First-principles data

α-cristobalite SiO2(101) with 4.9 Si-H per nm², etch step (*O)3SiH + HF(g) → (*O)3SiF + H2(g) (HF replacing H), 1.63 nm² cell
functional: r2SCAN+rVV10
remark: charges from the smooth valence density
Bader charge of the reacting Si atom at the transition state: 3.21 e
Bader charge of the reacting F atom at the transition state: -0.78 e